Calculated properties

LaSeO3F (P-1), -3% uniaxial strain along [001]; r2SCAN; mean atomic volume: 18.4 A^3/atom
GaInLi2Te4 (I-4); r2SCAN+D3(BJ)-ATM (remark: doubtful); electron band mass: 0.27 m_0